Calculated properties

| formula | space group | case | theory | result |
|---|---|---|---|---|
| sodalite-type Al₆Sr₄O₁₂Se | - | conduction electrons | HSE06 + spin-orbit coupling | S at carrier concentration 1e+18 cm⁻³ and T = 600 K -470 μV/K; S at carrier concentration 1e+19 cm⁻³ and T = 600 K -275 μV/K; S at carrier concentration 1e+20 cm⁻³ and T = 600 K -107 μV/K |
| copper scandium selenide CuSc₅Se₈ | F4̄3m | - | r²SCAN | highest LO frequency of the IR-active modes 308 cm^-1 |
| rutile-type ruthenium dioxide | - | T = 600 K | r²SCAN | lattice contribution to the thermal conductivity parallel to a 19 W/(m·K); κ_L,b 19 W/(m·K); lattice thermal conductivity κ_l in the c direction 35 W/(m·K) |
| C6H3Li2N3O7 | P21 | electrons | r²SCAN + spin-orbit coupling | (PF/τ)_max (300 K) 6.7 ×10¹⁰ W/(m K² s); (PF/τ)_max (600 K) 8.8 ×10¹⁰ W/(m K² s); (PF/τ)_max (900 K) 8.4 ×10¹⁰ W/(m K² s) |